Calculated properties

Compound; Space group; Case; Theory; Binding energy of the lowest singlet exciton by the Bethe-Salpeter equation [eV]; Height of the first bright exciton above the lowest singlet [meV]; Total oscillator strength of the first bright exciton [per nm³]; Best-polarised oscillator strength of the first bright exciton [per nm³]; Height of the lowest singlet exciton above the lowest triplet [meV]
ThBrF3; Pnma, no. 62; gap: HSE06; the Bethe-Salpeter equation (on r2SCAN's bands); 1.025; 317; 0.39; 1.2; 36.2